Compound  Space group  Method  Cell volume per atom [Å^3/atom]
orthorhombic InZrF5  Imm2  vdW-DF  22.9